Within r²SCAN+D3(BJ)-ATM, a sheet of AgBrCl is found to have a density of states within about 0.4 eV of the Fermi level of 0.773 states/eV per atom.

Within DFT (PBEsol), a neutral Ni monovacancy in NiPtY2C in P4/mmm (30-atom cell) is found to have a density of states within about 0.4 eV of the Fermi level of 0.545 states/eV per atom.

Within BEEF-vdW, AlMoNb2C2 in P3m1 is found to have a density of states within about 0.4 eV of the Fermi level of 0.489 states/eV per atom.

Within r²SCAN+D3(BJ), I substituting for Te in HfZrCTe in P63mc (1 in 8) is found to have a density of states within about 0.4 eV of the Fermi level of 0.278 states/eV per atom.